Computed values

- S impurity at the Σ5 (210)[001] symmetric tilt grain boundary in face-centered cubic Rh, one impurity atom per 0.81 nm²: PBEsol (remark: only its sign in r2SCAN was checked against measurements) Rice-Wang change in cleavage work per impurity atom (negative when embrittling), impurity at its minimum-energy site on either cleaved surface -1.99 eV
- wurtzite-type AlN with indium substituted on 4.17% of the cation sites, σ = 0, Al₄₆In₂N₄₈ SQS (one configuration), homogeneous P reversal, wurtzite → h-BN-like → inverted wurtzite: LDA (remark: the same calculation in r2SCAN+rVV10 missed its lab check; real films switch at far lower fields) forward-switching intrinsic Ec, from the steepest gradient of the energy–polarization path 29.8 MV/cm, intrinsic coercive field for backward switching, from the steepest slope of the energy path 29.8 MV/cm
- TaF₅···(CH₃)₃CNH₂ reactant complex on the gas-phase protonolysis pathway to Ta((CH₃)₃CNH)F₄ + HF, spin multiplicity 1: PBE0-D3(BJ)//ωB97X-D3(BJ) (remark: not checked against measurements) H_rel (298 K, separated reactants as zero) -139.9 kJ mol⁻¹
- ScAl₇N₈ (space group Cm), Al-site Ru (Ru_Al), chemically ordered alloy, 2a site, 4 N neighbors, mean bond length 1.91 Å: DD-RSH-CAM d_min(Ru–N), q = 0 2.00 Å, Ru displacement from the ideal lattice site, charge state 0 0.33 Å, d_min(Ru–N), q = -1 2.12 Å, Ru displacement from the ideal lattice site, charge state -1 0.08 Å, d_min(Ru–N), q = -2 2.24 Å, Ru displacement from the ideal lattice site, charge state -2 0.25 Å
- H migration (inward) at tetragonal WSi₂(112) (Si termination), 1.2 H/nm², most stable subsurface site at depth ≤ 2.15 Å → most stable site at depth 2.15–4.3 Å, no tunneling correction: BEEF-vdW + harmonic transition-state theory on rescaled rev-vdW-DF2 geometries and vibrations (remark: not checked against measurements) log₁₀(k/s⁻¹) at 200 °C 9.1, log₁₀(k/s⁻¹) at 300 °C 9.8, log₁₀(k/s⁻¹) at 400 °C 10.3
- amorphous oxide with a metal composition of In:Ga:Zn = 1:3:2, Ga atom (bonded to 4 O; 3.30 Å from the defect) at an O vacancy holding one H (charge -1; as H on metal; the missing O was bonded to 3 Ga; nearest metals Ga at 1.4 Å, In at 2.1 Å, Zn at 2.4 Å, Ga at 3.3 Å and Ga at 3.4 Å): r2SCAN (remark: not checked against measurements; a learned potential made the glass; metals trap two of the electrons, and in HSE06 such forms are almost never as stable as charge +1; without the cell's charged background, about 0.2 eV higher per unit of positive charge; with the core hole its sign may differ) initial-state gallium 1s core-electron binding energy minus its mean value in the film without defects -0.15 eV, initial-state Ga 1s core-level shift (CLS) from the same atom's binding energy in the pristine structure -0.09 eV
- dissociation step *CH₂CH → *CH₂ + *CH on the (100) facet of TiN terminated by both N and Ti: harmonic transition-state theory on rev-vdW-DF2 (remark: this method missed its lab check on barriers) log₁₀ of the forward rate constant kf (s⁻¹) at 200 °C -10.7, log₁₀ of the forward rate constant kf (s⁻¹) at 300 °C -6.7, log₁₀ of the forward rate constant kf (s⁻¹) at 400 °C -3.9, log10 of the reverse rate constant in s⁻¹ at 300 °C, per site at unit coverages 8.3
- gaseous PtF5⁻, anion of: platinum pentafluoride: ωB97M-V//ωB97X-D3(BJ) spin multiplicity of the ground state 1
- elementary step Ru(CO)* + * → Ru* + CO* on Ru(10-15): harmonic transition-state theory on rev-vdW-DF2 (remark: this method missed its lab check on barriers; an earlier saddle may be higher) log₁₀ of the forward rate constant kf (s⁻¹) at 200 °C 10.5, log₁₀ of the forward rate constant kf (s⁻¹) at 300 °C 10.8, log₁₀ of the forward rate constant kf (s⁻¹) at 400 °C 11.1, log10 of the reverse rate constant in s⁻¹ at 300 °C, per site at unit coverages 10.9
- the gas-phase dissociative ionization e⁻ + c-C4H7F → C4H6F (SMILES F[C]1CCC1) + H⁺ + 2 e⁻, parent molecule: fluorocyclobutane: ωB97M-V//ωB97X-D3(BJ) thermochemical onset at 0 K 17.67 eV
- H₂O₂ + SiH₂(OH)(SiH₂F) reaction yielding H₂O + SiH₂(OH)(OSiH₂F) in water, 1 M undissociated species in pure water, implicit solvent only: LC-ωPBE-D3(BJ)/SMD//B3LYP-D4 (remark: checked against only a few measurements) G(products) − G(reactants) at 25 °C -558.0 kJ mol⁻¹
- wurtzite gallium mononitride (space group P6₃mc), F-H pair (F_N–Hᵢ), charge +1, atom: Ga with 3 N at 1.89 to 1.91 Å and 1 F at 1.93 Å, 1.9 Å from the defect: PBEsol ΔSCF on r2SCAN geometries (remark: such values missed their lab check, which had only other elements) Ga 2p binding energy shift with respect to the pristine bulk 0.95 eV
- gas-phase reaction As(iPr)3 → As(iPr)2 + iPr: CCSD(T)//PBE0-D3(BJ) BDE_298 247.7 kJ mol⁻¹
- T-phase (P42/nmc) HfO₂ (110) film with 6 layers of metal ions and vacuum on both sides, reference cell for hkl: 3.6 × 3.6 × 5.2 Å, adsorbate loading per face: 2 H₂O per 26 Å²: r2SCAN+rVV10 (remark: not checked against measurements; it may have no barrier to the lower form; only metastable) E_rel w.r.t. monoclinic P21/c bulk and H₂O(g) at 0 K 61.0 meV per cation, E_rel with respect to the lowest minimum located for this film 28 meV per cation
- layered hexagonal (held flat) AlN with Be on 8.33% of the cation sites and O on 8.33% of the anion sites, stress-free, one quasi-random Al44Be4N44O4 cell: r2SCAN+rVV10 (remark: not checked against measurements) lattice parameter a 3.261 Å, cell length c 4.134 Å
- alpha-tellurium(IV) oxide (space group P4₁2₁2), O-site S (S_O): G0W0@r2SCAN + r2SCAN relaxation energies (remark: the host's gap may be too narrow; the carriers probably lie mostly on the host's atoms; not converged with the cell's size; not checked against measurements) E(-2/0) - E_VBM 3.55 eV
- bare molybdenum(110), reaction MoO2Cl2 → MoO2Cl2* (between the inhibitors) at a full inhibitor layer of butylamine (bound by BuNH2 → C4H10N* + ½ H2; 5.9 per nm²), less one molecule per cell,, surface cell area 1.54 nm², p = 10 Pa: transition-state theory on optB88-vdW//r2SCAN+rVV10 (remark: not checked against measurements; from a constrained structure, not a true saddle; the adsorbed precursor is ionized, so this holds only at about one per cell; the inhibitors move aside, over an unknown barrier; the top may be a constrained point on the way into the layer; with estimated vibrations) log10(r_net / s⁻¹) per site at 250 °C, competing reactions neglected -4.8, log10(r_net / s⁻¹) per site at 400 °C, competing reactions neglected -3.9, log10(r_net / s⁻¹) per site at 550 °C, competing reactions neglected -3.2
- first transition state in the aqueous cleavage of the Si-O bond of Si(NH2)3-OSiH3 (a cluster model of silicon oxynitride) by HF with H3O⁺, 3 further explicit waters, etchant at 1 mol/L, its parts already together, associative path; at this point: Si-F forms and 2 H transfers: ωB97M-V/SMD//B3LYP-D4 Wiberg bond index of the Si–O bond to the leaving group 0.72, intrinsic atomic orbital partial charge on the central silicon atom 1.80 e, IAO charge on the leaving O -1.01 e, Wiberg bond order of the Si–F bond being formed 0.15
- Al(CH₃)I_ad → Al(CH₃)_ad + I_ad on Al-terminated γ-TiAl (110): rev-vdW-DF2 r(Al···I) of the scissile bond in the transition structure 3.19 Å, TS imaginary mode frequency with a frozen slab (absolute value) 20 cm⁻¹, net charge on the adsorbate at the saddle point (Bader partitioning) -0.66 e, ZPE correction to Ea,fwd 0.00 eV
- amorphous SiO2 with one OH group to six Si (modelled as Si36O75H6), one Xe atom, at one cell's bottleneck, in a ring of 10 Si and 10 O atoms, centred 1.85 Å from the nearest atom of the undisturbed glass, closest contact Xe to H 2.86 Å, at the transition state: r2SCAN+rVV10 (remark: the glass is a bond-switching model) highest harmonic vibrational wavenumber of the guest in the rigid glass 150 cm⁻¹, harmonic wavenumber ν̃ of the 2nd highest guest mode in a rigid glass matrix 80 cm⁻¹
- F2 adsorbed on bare NiSi(010), in the setting Pnma, whose b is the shortest axis, coverage 0.89 per nm², reacted: split into 2 × F (on Si), 1 F-F bond opened: r2SCAN+rVV10 (remark: the thin slab distorts; the surface is metastable, as it has a lower form) summed Bader charge over the original adsorbate atoms -1.77 e, change in work function on adsorption (ΔΦ) 0.33 eV
- gas-phase ligand-exchange route leading from MoO₂I₂ + SiH₃N(CH₃)₂ to MoO₂(N(CH₃)₂)I + SiH₃I: transition-state theory with Eckart tunneling on PW6B95-D3(BJ)//ωB97X-D3(BJ) (remark: not checked against measurements) log₁₀ of the rate coefficient in cm³ molecule⁻¹ s⁻¹ at 100 °C in the high-pressure limit -21.7, log₁₀ of the rate coefficient in cm³ molecule⁻¹ s⁻¹ at 200 °C in the high-pressure limit -20.5, log₁₀ of the rate coefficient in cm³ molecule⁻¹ s⁻¹ at 300 °C in the high-pressure limit -19.7, log₁₀ of the rate coefficient in cm³ molecule⁻¹ s⁻¹ at 400 °C in the high-pressure limit -19.2
- H-passivated Si(100)-2×1 (one H on every dimer atom) after H-to-F exchange at an areal density of 0.8 nm⁻², recoil ejection of SiF from the surface, recoil: 8.685 eV to whole SiF, direction: outward normal, Si-Si bonds to surface: 3, depth of group's Si below highest atom: 1.51 Å, cell: 1.18 nm², temperature: 0 K, one trajectory: r2SCAN molecular dynamics net rise of the SiF over the first 8.8 fs 0.51 Å, net rise of the SiF over the first 19.3 fs 1.06 Å, net rise of the SiF over the first 31.3 fs 1.56 Å, net rise of the SiF over the first 44.8 fs 2.02 Å, net rise of the SiF over the first 61.3 fs 2.52 Å, net rise of the SiF over the first 80.8 fs 3.02 Å
- bare tungsten(110), reaction HfCp(NMe2)3 → Hf(C5H5)(NMe2)2* + NMe2* (HfCp(NMe2)3 = (cyclopentadienyl)tris(dimethylamido)hafnium) at a full inhibitor layer of butanoic acid (bound by nPrCOOH → C4H7O* + O* + ½ H2; 4.0 per nm²), slab cell with a surface area of 1.48 nm²: optB88-vdW//r2SCAN+rVV10 (remark: not checked against measurements; from a constrained structure, not a true saddle) transition-state energy relative to the separated reactants 2.13 eV, transition-state energy relative to the adsorbed state 3.45 eV, ΔETS, inhibited minus uninhibited surface, each at its best site 4.36 eV